Within PW91, CuPt-ordered In0.5Ga0.5Sb (space group #160) (remark: doubtful: it includes the strain energy of another functional's geometry) is found to have a formation energy of -0.1 eV/atom.

Within DFT (PBE), ordered In0.5Al0.5P0.5As0.5(11-20) surface (space group #160) (8.2 Å film) is found to have an electron affinity of 3.9 eV.

A two-dimensional crystal of W2NbReS8 was studied in HSEsol, where its electron affinity equals 4.0 eV.

Within DFT (PBE), a (001)-oriented film of niobium (about 12 Å thick, with Mo for the outermost Nb) is found to have a work function of 3.8 eV.